Crystal, Space group, System, Functional, Remark, Result
Cd1 Mg1 O2, Pmmn, -, MS0, -, theoretical direct band gap 2.144 eV
Pt3 S1 Se7 Sn1, P3m1, "neutral V_Se defect (site 5 of 7), 48-atom cell, μi = μi(pure element)", r2SCAN+D3(BJ), -, energy of formation 2.32 eV
Al1 Ca1 Pd1 Si2, I-4m2, "neutral V_Pd defect, supercell of 45 atoms", r2SCAN+SOC, -, mean density of states in a window of roughly ±0.4 eV centred on EF 0.207 states/eV per atom
tin(IV) sulfide, R-3m, "Si_Sn defect (site 1 of 2), substituted fraction x = 1/12", r2SCAN+rVV10, -, substitution energy E_sub 0.20 eV
C2 Ge5 Sn3 (010), Imm2, 7.7-Å-thick slab, PET-OMAD-S (machine-learned potential), -, specific surface energy 0.73 J/m^2
Ca3InN3, Cmcm, "(001) surface, 7.5 Å film", PBEsol, -, IP 3.61 eV
Cu3 Ge2 Sc3 Si1, P-62m, -, PBEsol, -, min. optical phonon freq. at Γ (imag. as negative) 118.5 cm-1
O4 V1 W1 (100), Pmn21, 4.2-Å-thick slab, PBEsol, doubtful, specific surface energy 1.56 J/m^2